Calculated properties

[rev-vdW-DF2] reaction Hf(MeCp)N* → Hf(MeCp)* + N* on Hf/N-terminated HfN(100) (remark: the saddle has no imaginary mode on a rigid slab): Hf-N separation at the saddle point for the dissociating bond = 3.13 Å, Bader charge on the adsorbate in the transition state (net) = -0.92 e, ZPE correction to the forward barrier = 0.00 eV